Within ωB97M-V/SMD//B3LYP-D4, the third intermediate in the aqueous cleavage of the Si-Si bond of SiH2(OH)-SiF3 (a cluster model of silicon) by HF2⁻ (3 further explicit waters, etchant at 1 mol/L, associative path; at this point: with the bond broken and a new group on the center) is found to have an intrinsic atomic orbital charge on the central Si of 1.45 e and an intrinsic atomic orbital charge on the leaving Si of 0.97 e.